According to PBE0-D3(BJ)//ωB97X-D3(BJ), gaseous RhMe2⁻ (singlet, anion of: dimethylrhodium) has an electronic energy of the triplet relative to the singlet of 0.43 eV.
According to ωB97M-V/C-PCM//B3LYP-D4, NH3-facilitated water attack on cluster-modeled SiO2 (Si(OH)2F-OSiH3) with Si-O bond rupture in an aqueous medium (microsolvated by 3 extra waters, 1 mol/L etchant, associative route) (remark: this method missed its lab check) has a Gibbs energy barrier at 25 °C (largest rise from the reactants or any minimum reached first) of 51.6 kJ/mol and a log10 of the Eyring rate per bond in s⁻¹ (25 °C, 1 mol/L of etchant) of 3.7.
At the B2GP-PLYP-D3(BJ)//ωB97X-D3(BJ) level, the LaH(NH2)⁻ + H dissociation channel of electron attachment to an isolated LaH2(NH2) molecule (remark: not checked against measurements) shows a thermochemical threshold energy at 0 K of 2.11 eV.
At the transition-state theory on rev-vdW-DF2//r²SCAN+rVV10 level, MoO2Br2 adsorbed on amorphous MoO3 slab with a surface OH density of 4.1 per nm², modeling the native oxide on molybdenum (1.46 nm² surface unit cell) (remark: not checked against measurements; one patch of a glass that a learned potential made) shows a Arrhenius activation energy of molecular desorption (250 °C) of 0.69 eV, a log10 of the rate constant of molecular desorption in s⁻¹ (150 °C) of 9.5, a log10 of the rate constant of molecular desorption in s⁻¹ (250 °C) of 11.1, a log10 of the rate constant of molecular desorption in s⁻¹ (350 °C) of 12.2 and a log10 of the rate constant of molecular desorption in s⁻¹ (450 °C) of 12.9.